Calculated properties

formula  symmetry  functional  computed onset above band gap [eV]  onset of direct absorption at 10 per μm [eV]  direct absorption at 589 nm [per μm]  efficiency of an ideal solar cell 0.5 μm thick by direct absorption [%]
monoclinic AgAs$_{3}$O$_{8}$  No. 12  r2SCAN shifted to the HSE06 gap  0.35  5.19  0.00  9.4